Calculated properties

We ran r²SCAN+U on FeSbO₄ (iron(III) antimonate) in P2₁/c (remark: without scattering by spins) and found that its lattice thermal conductivity along a at 300 K by the Boltzmann equation in r2SCAN+U is 23.06 W/(m K), its lattice thermal conductivity along b at 300 K by the Boltzmann equation in r2SCAN+U is 17.56 W/(m K), its lattice thermal conductivity along c at 300 K by the Boltzmann equation in r2SCAN+U is 22.12 W/(m K), its lattice thermal conductivity in its best direction at 300 K by the Boltzmann equation in r2SCAN+U is 23.97 W/(m K) and its mean lattice thermal conductivity with one isotope of each element at 300 K by the Boltzmann equation in r2SCAN+U is 19.92 W/(m K). We ran DFT-PBEsol on a (1 0 1) slab of FeSb₂ (iron diantimonide) in Pnnm (treated as non-magnetic) and found that its work function is 4.60 eV. We ran r²SCAN+rVV10 on an In3 Sb1 Te3(0 1 0) slab in Cm and found that its surface energy is 0.44 J/m2. We ran DFT-HSE06 on Al4 O12 Ti3 in C2/m and found that its net moment is 0.00 μB/atom. We ran DFT-r2SCAN on B2 ScRu and found that its spin polarisation of the current, negative for the minority spin is 0.00 %, its lowest plasma frequency of any direction is 7.64 eV, its highest plasma frequency of any direction is 7.64 eV, its resistivity times mean free path is 6.5 10⁻¹⁶ Ω m², its resistivity times mean free path, along the best axis is 6.5 10⁻¹⁶ Ω m² and its resistivity times mean free path, along the worst axis is 6.5 10⁻¹⁶ Ω m². When Ba1 Fe2 Nb2 O12 Pb3 in P4₂nm is calculated with a switching path (energies and Berry phases in r²SCAN), the ideal switching field is 3.7 MV/cm. When Bi1 O6 Sb1 W1 in Pca2₁ is calculated with r²SCAN+rVV10, the bulk modulus is 62 GPa. We ran DFT-r2SCAN on an Ag1 Li5 Sb2(1 1 2) slab in P-4m2 and found that its surface energy is 0.54 J/m2. When CuBe4Si in F-43m is calculated with DFT-PBEsol, the energy of formation is 0.09 eV/atom. We ran r²SCAN+U on CmVO4 in P21/c and found that its energy of formation is -3.06 eV/atom. When Al6 Ba4 O13 in C2 is calculated with DFT-r2SCAN, the density is 4.00 g/cm³, the energy above competing phases is 87 meV/atom and the cohesive energy is 6.10 eV/atom. We ran r²SCANh on As1 In3 O8 Ru1 Si2 Sn3 in R3m and found that its volume is 15.3 Å³/atom.